{"compound": "Rb₂CdGeSe₄", "space_group": "I4̄", "method": "r2SCAN0", "theoretical bandgap energy [eV]": 3.39}
{"compound": "VCoSi", "space_group": "F4̄3m", "method": "r2SCAN+rVV10", "formation energy [eV per atom]": -0.55}
{"compound": "PbCdSn₄S₆", "space_group": "P2/m", "system": "at 4 gigapascals", "method": "optPBE-vdW", "atomic volume [Å³ per atom]": 23.6}
{"compound": "WVS2Se2", "space_group": "P-6m2", "method": "HSEsol", "net magnetization [μB per atom]": 0.18}